DFT results

| Compound | Symmetry | Method | Result |
|---|---|---|---|
| Y6SeO12 | No. 148 | r2SCAN | gap slope with pressure 13.7 meV/GPa; theoretical gap slope with log volume -2.14 eV; theoretical least direct gap slope with log volume -2.45 eV; hydrostatic bulk modulus 156 GPa |
| NaPbNpCl6 | P-31c | r2SCAN+rVV10 | sizes of spin moments (with spin-orbit coupling, Np) 3.55 μB |
| LaAlS3 | No. 14 | r2SCAN | mean Bader basin volume (La) 20.6 Å³; mean Bader basin volume (Al) 5.3 Å³; mean Bader basin volume (S) 30.5 Å³ |
| Nb2Ir2SnGe | No. 6 | r2SCAN shifted to the HSE06 gap | theoretical onset above band gap 0.59 eV; onset of direct absorption at 10 per μm 2.17 eV; direct absorption at 589 nm 7.9 per μm; efficiency of an ideal solar cell 0.5 μm thick by direct absorption 17.3 % |
| Sr2Zn2Sn | No. 12 | r2SCAN | plasma frequency 2.37 eV; rms Fermi velocity 4.35 ×10⁵ m/s; resistivity times mean free path 39.3 ×10⁻¹⁶ Ω m²; lowest plasma frequency 1.63 eV; highest plasma frequency 3.13 eV; resistivity times mean free path along best axis 22.8 ×10⁻¹⁶ Ω m² |
| AgAuSe4 | No. 13 | r2SCAN | formation energy -0.10 eV/atom |
| YHf2Ni9 | R-3m | r2SCAN | bulk modulus 183 GPa |
| RuIr2Ga3 | No. 65 | r2SCAN | elastic constant (C44) 94.8 GPa; elastic constant (C55) 95.7 GPa; elastic constant (C66) 114 GPa |